{"formula": "PbS(100)/cubic SrZrO₃(100)", "xc": "r2SCAN+rVV10", "work of interfacial separation [J/m²]": 1.25, "minimum interfacial distance [Å]": 2.71, "interfacial dipole [eV]": 0.58}
{"formula": "Pnma Ni2Si(100) on R-3m NaInS2(10-11)", "xc": "r2SCAN+rVV10", "remark": "this method failed a lab check: work of separation", "work of interfacial separation [J/m²]": 1.43}
{"formula": "P-3m1 Sc2C(10-10) on I4/mmm Ca4Bi2O(001)", "xc": "r2SCAN+rVV10", "remark": "this method failed a lab check: work of separation", "work of interfacial separation [J/m²]": 1.00}
{"formula": "Ta₃AlC₂(0001)/LiB₃O₅(100)", "xc": "r2SCAN+rVV10", "remark": "this method failed a lab check: work of separation", "work of interfacial separation [J/m²]": 1.30}
{"formula": "C2/m Nb6C5(11-1) on Pm-3m LuMg(110)", "xc": "r2SCAN+rVV10", "work of interfacial separation [J/m²]": 3.65, "minimum interfacial distance [Å]": 2.18, "contact potential [eV]": 0.54}
{"formula": "Co-ended FeSi-structured CoSi(111)–Be(0001) interface", "xc": "r2SCAN+rVV10", "work of separation (WoS) [J/m²]": 2.95, "W_adh (upper limit 2 × metal surface energy) [J/m²]": 2.95, "contact angle θ [deg]": 61, "interface spacing [Å]": 1.37}
{"formula": "Hf-ended aluminium diboride-structured HfB₂(0001)–Pd(111) interface", "xc": "r2SCAN+rVV10", "remark": "this method failed its lab check", "work of separation (WoS) [J/m²]": 5.79, "W_adh (upper limit 2 × metal surface energy) [J/m²]": 3.78, "contact angle θ [deg]": 0}
{"formula": "Sr-ended cubic perovskite-structured SrVO₃(001)–Au(111) interface", "xc": "r2SCAN+rVV10", "work of separation (WoS) [J/m²]": 1.23, "W_adh (upper limit 2 × metal surface energy) [J/m²]": 1.23, "contact angle θ [deg]": 90}
{"formula": "Ti₃InN(100)/ScSb(100)", "xc": "r2SCAN+rVV10", "work of interfacial separation [J/m²]": 2.88, "minimum interfacial distance [Å]": 2.23, "contact potential [eV]": -0.69}
{"formula": "SnTe(110)/Y₂O₃(110)", "xc": "r2SCAN+rVV10", "work of interfacial separation [J/m²]": 0.81, "minimum interfacial distance [Å]": 2.10, "interfacial dipole [eV]": 2.10}
{"formula": "CuAlS₂(110)/K₂Se(110)", "xc": "r2SCAN+rVV10", "work of interfacial separation [J/m²]": 0.78, "minimum interfacial distance [Å]": 2.39, "interfacial dipole [eV]": 2.75}
{"formula": "TaN-ended TaN(112̄1) (ε-TaN type)–CuAu(101) interface", "xc": "r2SCAN+rVV10", "work of separation (WoS) [J/m²]": 2.57, "W_adh (upper limit 2 × metal surface energy) [J/m²]": 2.57, "contact angle θ [deg]": 34, "interface spacing [Å]": 2.10}
{"formula": "MgF₂(100)/InS(010)", "xc": "r2SCAN+rVV10", "work of interfacial separation [J/m²]": 0.72, "minimum interfacial distance [Å]": 2.25, "interfacial dipole [eV]": -0.19}
{"formula": "P63/mmc Ru(0001) on Fddd TiSi2(111)", "xc": "r2SCAN+rVV10", "work of interfacial separation [J/m²]": 4.23, "minimum interfacial distance [Å]": 2.24, "contact potential [eV]": 0.53}
{"formula": "I41/amd NbBO4(110) on I4/mmm Ba2ZrO4(001)", "xc": "r2SCAN+rVV10", "work of interfacial separation [J/m²]": 0.28, "minimum interfacial distance [Å]": 2.88, "interfacial dipole [eV]": 1.61}
{"formula": "LuPd(111)/PtSi(101)", "xc": "r2SCAN+rVV10", "work of interfacial separation [J/m²]": 3.01, "minimum interfacial distance [Å]": 2.62, "contact potential [eV]": -2.32}
{"formula": "AgAlTe₂(110)/AgInSe₂(110)", "xc": "r2SCAN+rVV10", "work of separation (WoS) [J/m²]": 0.91, "minimum distance across the interface [Å]": 2.39, "interfacial dipole [eV]": -0.12}
{"formula": "BaTe₂(112)/orthorhombic perovskite BaTiO₃(010)", "xc": "r2SCAN+rVV10", "work of interfacial separation [J/m²]": 0.95, "minimum interfacial distance [Å]": 2.50, "interfacial dipole [eV]": 0.04}
{"formula": "B-ended aluminium diboride-structured TaB₂(0001)–CuPd(110) interface", "xc": "r2SCAN+rVV10", "work of separation (WoS) [J/m²]": 3.57, "W_adh (upper limit 2 × metal surface energy) [J/m²]": 3.57, "contact angle θ [deg]": 34, "interface spacing [Å]": 1.82}
{"formula": "Cr₂AlC(0001)/TaN(101̄0) (P6̄m2)", "xc": "r2SCAN+rVV10", "work of interfacial separation [J/m²]": 4.02, "minimum interfacial distance [Å]": 1.91, "contact potential [eV]": -0.78}
{"formula": "double-layer NbS₃", "xc": "r2SCAN+rVV10", "remark": "this method failed a lab check: work of separation", "interlayer separation energy [J/m²]": 0.329}
{"formula": "BAs(110)/t-ZrO₂(001)", "xc": "r2SCAN+rVV10", "work of interfacial separation [J/m²]": 1.28, "minimum interfacial distance [Å]": 1.44, "interfacial dipole [eV]": 1.04}
{"formula": "rhombohedral Ga₂O₃(0001)/GaSb(111)A", "xc": "r2SCAN+rVV10", "work of interfacial separation [J/m²]": 0.83, "minimum interfacial distance [Å]": 2.08, "interfacial dipole [eV]": -0.38}
{"formula": "TaIr₃(100)/cubic GeTe(100)", "xc": "r2SCAN+rVV10", "remark": "this method failed a lab check: work of separation", "work of interfacial separation [J/m²]": 2.59}